DFT results

According to r²SCAN, Fe4NiGe2 [R-3m] has a D(EF) of 0.34 per eV per atom.

According to r²SCAN, rhombohedral C5MoZr4 [#166] has a calculated band-gap energy of 0.00 eV.

At the r2SCAN+rVV10 level, rhombohedral CaIn4Se8Sn [#160] shows a D(EF) of 0.27 per eV per atom.

According to r2SCAN+rVV10, tetragonal Al2AsSb [#122] has a band gap pressure coefficient of -21.6 meV/GPa, a calculated volume deformation potential of the band gap aV of 1.44 eV, a calculated aV (lowest direct gap) of 1.44 eV and a bulk modulus (K) of 66.5 GPa.

At the r²SCAN level, ZnInGa2 [P21/m] shows an avg. Bader charge (Zn) of -0.14 e, an avg. Bader charge (In) of 0.27 e and an avg. Bader charge (Ga) of -0.06 e.

At the r2SCAN+U+rVV10 level, monoclinic Br5FeKTl [#15] shows a formation enthalpy of -1.02 eV per atom.

According to r²SCAN, orthorhombic CdGd2In2LaMg3 [#38] has a Gd 4f PDOS per atom integrated over occupied states of 7.0, a centre of gravity of the occupied Gd 4f states with respect to the Fermi energy of -5.68 eV, a Cd 4d PDOS per atom integrated over occupied states of 9.9, a centre of gravity of the occupied Cd 4d states with respect to the Fermi energy of -8.90 eV, an In 5s PDOS per atom integrated over occupied states of 1.3 and a centre of gravity of the occupied In 5s states with respect to the Fermi energy of -5.41 eV.

According to r²SCAN, orthorhombic Ca3Cu3Zn [#63] has a Cu 3d PDOS per atom integrated over occupied states of 9.9, a centre of gravity of the occupied Cu 3d states with respect to the Fermi energy of -3.08 eV, a Zn 3d PDOS per atom integrated over occupied states of 10 and a centre of gravity of the occupied Zn 3d states with respect to the Fermi energy of -7.35 eV.

According to r2SCAN+rVV10, monoclinic HgPSbSn3 [#11] has an unscreened free-electron (Drude) plasma energy of 3.70 eV, a minimum unscreened plasma energy over polarizations of 3.08 eV, a first (lowest) plasmon energy of 13.77 eV, a quasi-static Q_LSPR (−ε1/ε2) at 633 nm of 0.20, a total solar absorptance of an opaque surface of 35 % and a VLT (10 nm film) of 13 %.

At the r²SCAN level, tetragonal Ga2Ru3Ta [#123] shows a Ta 5d contribution to N(EF) in states per eV per Ta atom of 0.18, a Ru 4d contribution to N(EF) in states per eV per Ru atom of 0.40, a Ga 4s contribution to N(EF) in states per eV per Ga atom of 0.007 and a Ga 4p contribution to N(EF) in states per eV per Ga atom of 0.094.

According to r²SCAN, orthorhombic MgNi2Y2 [#71] has a formation enthalpy of -0.30 eV per atom.

At the r²SCAN level, orthorhombic AgAuBa4O6 [#63] shows a density of states effective mass for electrons of 3.0 m0, a Nc at 300 K of 1.3e+20 per cm³, an E_CB2 − E_CB1 of 0.00 eV, an effective mass of a hole (m*h) of 1.0 m0, a valence band DOS mass of 1.6 m0 and a 300 K effective density of valence-band states NV of 5.2e+19 per cm³.

According to r2SCAN+rVV10 shifted to the HSE06 gap, SrAl2Te2Se2 [Cccm] has a n(0) of 2.42, an optical dielectric constant of 5.84, a real part of the complex refractive index at 589 nm of 2.56, a long-wavelength Δn of 0.214, a birefringence at 589 nm of 0.270 and an Abbe number Vd of 13.

According to r2SCAN+U, Ba2NiPaO6 [Fm-3m] has an absolute local spin moment on Ni including SOC of 1.40 μB and a total spin magnetic moment with spin-orbit coupling of 1.05 μB per formula unit.

According to r2SCAN+U shifted to the HSE06 gap, monoclinic B2MnO6Pb2 [#12] has a direct optical absorption onset E_onset at 1 μm⁻¹ of 3.77 eV, a calculated offset of the absorption onset above the band gap of 0.74 eV, a direct optical absorption onset E_onset at 10 μm⁻¹ of 4.47 eV, an α_dir(589 nm) of 0.00 per μm and an ideal PCE at 0.5 μm absorber thickness (direct transitions only) of 0.4 %.

According to r²SCAN, tetragonal AuMnPtZn [#99] has a highest spin moment in any atom-centred sphere of 4.06 μB.